Q: What does r2SCAN+rVV10 shifted to the HSE06 gap give for monoclinic CsRb₂ZrCl₈ (P2/m)?
A: The direct absorption edge (α = 10 μm⁻¹) is 1.82 eV and the photovoltaic efficiency limit of a 0.5 μm film from direct optical transitions is 25.0 %.

Task: estimate the DFT (r2SCAN) result for tetragonal barium yttrium tantalate (I4/m).
Answer: atomic volume 15.1 Å³ per atom